DFT results

[revPBE] B3BiAsSb (No. 156), Se_As, 1/4 substitution (remark: doubtful: it includes the strain energy of another functional's geometry): energy of substitution = 1.41 eV
[HSEsol] (110)-oriented chalcopyrite InAgSe2 surface (No. 122), 8.6 Å thick: calculated Eg = 1.93 eV [observed: bulk InAgSe2 (I-42d): band gap = 1.2 eV]
[HSE06+D3(BJ)] ordered LiCl0.5Br0.5 (No. 166): calculated largest eigenvalue gap in the neighborhood of the Fermi level = 6.275 eV, calculated electronic gap between occupied and empty levels = 6.275 eV
[LDA] VMoC (I-4m2), (100) surface, 6.2 Å film: calculated Eg = 0.00 eV [observed: bulk VMoC (hexagonal): band gap = 0 eV (a metal, no gap)]
[r2SCAN+SOC] (010)-oriented SnGe2STe2 surface (No. 8), 8.4 Å thick (remark: doubtful: it includes the strain energy of another functional's geometry): E_surf = 0.25 J m⁻²
[PBEsol] Sn2GePb (P3m1), (11-20) surface, 6.7 Å film: WF = 4.57 eV
[PBEsol] AgAu3Pt (No. 1): mean atomic volume = 16.4 A^3/atom
[r2SCAN] ZrRuP (Pnma), As substituting for P, 12.5% As: DOS near EF (about ±0.4 eV) = 0.518 states/eV per atom
[PBE+D3] ordered In0.6Ga0.4P (No. 119): direction-averaged hole mass mh (harmonic mean) = 0.136 m_0
[r2SCAN] (100)-oriented ordered Mg0.8Zn0.2O surface (No. 12), 17.2 Å thick: E_vac − E_VBM = 4.44 eV
[PBE] ordered NbAs0.5P0.5 (No. 8): calculated Eg = 0.00 eV
[PBE] MgCdSn2O6 (R3), neutral Sn vacancy (site 2 of 2), 40-atom cell: average outward relaxation of the first-neighbor shell around the defect = 0.279 angstrom, maximum host-atom displacement Δr_max = 0.459 angstrom
[revPBE+D3(BJ)] SnSSe (No. 156), atomically thin sheet, 1 layer thick (remark: doubtful): E_vac − E_VBM = 6.18 eV
[LDA] InGaAlSb3 (P3m1), neutral Al vacancy, 24-atom cell, from the pure elements (remark: doubtful: it includes the strain energy of another functional's geometry): defect formation energy = 2.37 eV
[PBEsol] ordered W0.5Mo0.5 (No. 12), V_W^0 (next to 2 Mo and 6 W), 24-atom host supercell: DOS near EF (about ±0.4 eV) = 0.585 states/eV per atom
[LDA] Sb2Se3 (Pnma), sheet, 3 layers: electron affinity = 4.48 eV [observed: Sb2Se3 (Pnma): electron affinity = 4.15 eV]
[PBEsol] RuCuAg (I4mm), (100) surface, 5.2 Å film: DOS near EF (about ±0.2 eV) = 1.032 states/eV per atom
[HSE06@PBE] InAs, (10-10) film, about 8 Å thick: electron affinity = 3.98 eV
[HSE06@PBE] (110)-oriented zinc-blende GaAs surface, 4.1 Å thick: calculated Eg (direct) = 2.434 eV [observed: bulk GaAs (cubic, F-43m): band gap = 1.4 eV (298 K)]
[LDA] ordered Ge1.5Si1.5N4 (No. 159), V_N^0 (next to 3 Si), 28-atom host supercell: calculated largest eigenvalue gap in the neighborhood of the Fermi level = 2.234 eV, calculated electronic gap between occupied and empty levels = 0.000 eV
[PBE+D3(BJ)] AuKF4 (No. 140), V_K^0, 24-atom host supercell: cell spin magnetic moment = 1 μB, largest atomic spin magnetic moment = 0.109 μB
[PBE] (100)-oriented PdPtW surface (No. 44), 5.5 Å thick: calculated Eg = 0.00 eV
[PBE] rock-salt NaBr (No. 225), Te_Br, 1/16 substitution: energy of substitution = 3.32 eV
[GFN1-xTB (tight binding)] MoSi5C6 (No. 8), B_C (site 6 of 6), 1/18 substitution: DOS near EF (about ±0.4 eV) = 0.242 states/eV per atom